Calculated properties

Compound  Space group  Method  Remark  Formation energy [eV per atom]
Zr<sub>4</sub>PtCu  P4/mmm, tetragonal  r2SCAN+SOC  doubtful: it includes the strain energy of another functional's geometry  -0.44
MnFeCo3Ni3  C2/m  DFT (LDA)  doubtful: it includes the strain energy of another functional's geometry  0.01
Ag<sub>3</sub>Cu<sub>4</sub>  Cm, monoclinic  DFT-PBEsol  -  0.09
Zr<sub>4</sub>GaC  P4/mcc, tetragonal  DFT (LDA)  -  -0.41
TiWGe<sub>4</sub>  F222, orthorhombic  BEEF-vdW  doubtful: it includes the strain energy of another functional's geometry  -0.07
CsKPdH<sub>4</sub>  I-4m2, tetragonal  r2SCAN+D3(BJ)-ATM  doubtful: it includes the strain energy of another functional's geometry  -0.33
Ba<sub>3</sub>SiO  I4/mcm, tetragonal  DFT-PBEsol  -  -1.26
Sc<sub>2</sub>Se<sub>2</sub>Te  Immm, orthorhombic  PET-OMAD-S (machine-learned potential)  -  -1.53
Pt<sub>4</sub>Ni<sub>3</sub>Ga  I4/mmm, tetragonal  DFT-HSE06  doubtful: it includes the strain energy of another functional's geometry  -0.50
BaSrIrGa  R3m, rhombohedral  DFT-HSE06  doubtful: it includes the strain energy of another functional's geometry  -0.45
ScZrFeGe2  C2/m  MACE-MPA-0 (machine-learned potential)  -  -0.68
Ba2Pt5Au5  Pmmm  PET-OMat-S (machine-learned potential)  -  -0.51